Compound & Symmetry & Theory & Remark & Energy of formation [eV per atom] \\
\hline
NbV₃C₄ & Pm3̄m & r2SCAN & - & -0.55 \\
NaSrCO₃F & P6̄m2 & SevenNet-l3i5 (machine-learned potential) & - & -2.35 \\
InAl3NSb3 & R3m & r2SCAN & - & -0.12 \\
Cs2Ca2AsSb & P4mm & PBEsol+D3(BJ) & - & -0.88 \\
In2Ga2AlP5 & Imm2 & r2SCAN+D4 & doubtful: it includes the strain energy of another functional's geometry & -0.49 \\
LaY3Sc4Sb4 & I4mm & rSCAN & doubtful: it includes the strain energy of another functional's geometry & -1.01 \\
Cu₂GaAlSe₃S & P1 & PET-OMat-S (machine-learned potential) & - & -0.58 \\
HgSb₂S₄ & C2/m & HSE06 & - & -0.26 \\